InGaPSb (space group Pmm2) (+2.4% biaxial strain in the (100) plane) was studied in SevenNet-0 (machine-learned potential), where its E_strain equals 7.056 meV per atom and its average of the two in-plane principal stresses (tension taken as positive) equals 1.621 GPa.
Within MACE-MPA-0+D3(BJ) (machine-learned potential), Ga6Al2NP7 (space group Pm) (-1.6% biaxial strain in the (100) plane) is found to have an E_strain of 4.969 meV per atom and an average of the two in-plane principal stresses (tension taken as positive) of -2.650 GPa.
Within optB88-vdW, Sr2BiTaO6 (space group R-3) (+2% biaxial strain in the (0001) plane) is found to have an E_strain of 10.17 meV per atom and an average of the two in-plane principal stresses (tension taken as positive) of 5.268 GPa.
A sheet of WMoS4 (-1.5% uniaxial strain along a shortest lattice vector) was studied in Stillinger-Weber (force field), where its E_strain equals 2.222 meV per atom and its uniaxial stress as force per unit width (positive for tension) equals -1.698 N/m.
zinc-blende AlAs (space group F-43m) (+0.75% biaxial strain in the (001) plane) was studied in PET-OMat-S (machine-learned potential), where its E_strain equals 0.803 meV per atom and its average of the two in-plane principal stresses (tension taken as positive) equals 0.754 GPa.
Within PET-OMat-S (machine-learned potential), Na2ZnBr4 (space group Pnma) ((001) plane strained biaxially by -1.5%) is found to have an E_strain of 0.961 meV per atom and an average of the two in-plane principal stresses (tension taken as positive) of -0.335 GPa.
GaN ((0001) plane strained biaxially by +3%) was studied in GFN1-xTB (tight binding), where its E_strain equals 14.63 meV per atom and its average of the two in-plane principal stresses (tension taken as positive) equals 5.707 GPa.
defect chalcopyrite CdGa2Te4 (space group I-4) ((100) plane strained biaxially by -1%) was studied in PET-OMAD-S+D3(BJ) (machine-learned potential), where its E_strain equals 1.036 meV per atom and its average of the two in-plane principal stresses (tension taken as positive) equals -0.575 GPa.
Within PET-MAD-S 1.6 (machine-learned potential), NbMo3N4 (space group C2/m) ((010) plane strained biaxially by +1%) is found to have an E_strain of 3.534 meV per atom and an average of the two in-plane principal stresses (tension taken as positive) of 5.496 GPa.
TiSnS4 (space group I-4) (under uniaxial strain of -1.5% in the [001] direction) was studied in PET-OMAD-S (machine-learned potential), where its E_strain equals 0.240 meV per atom and its uniaxial stress (+ tensile, − compressive) equals -0.187 GPa.
HfRhGe (space group P-62m) ((0001) plane strained biaxially by -2%) was studied in r2SCAN meta-GGA (remark: doubtful), where its E_strain equals 11.08 meV per atom.
Zr2TiSnS8 (space group C2/m) (under biaxial strain of +2.4% in the (100) plane, other dimensions fixed) was studied in DFT-LDA, where its E_strain equals 7.573 meV per atom and its average of the two in-plane principal stresses (tension taken as positive) equals 2.297 GPa.
Within DFT (PBEsol), MgInAlO4 (space group R3m) ((0001) plane strained biaxially by +0.8%) is found to have an E_strain of 1.136 meV per atom and an average of the two in-plane principal stresses (tension taken as positive) of 2.232 GPa.
Within PET-MAD-S 1.6 (machine-learned potential), HfTi3Si8 (space group C222) ((001) plane strained biaxially by -2.4%) is found to have an E_strain of 21.41 meV per atom and an average of the two in-plane principal stresses (tension taken as positive) of -10.51 GPa.
ZrTiCr2Fe2 (space group Amm2) ((010) plane strained biaxially by -1%) was studied in PET-OMat-S (machine-learned potential), where its E_strain equals 1.930 meV per atom and its average of the two in-plane principal stresses (tension taken as positive) equals -2.325 GPa.
Within DFT (PBE), cubic WO3 ((111) plane strained biaxially by +1.6%) is found to have an E_strain of 6.247 meV per atom and an average of the two in-plane principal stresses (tension taken as positive) of 4.625 GPa.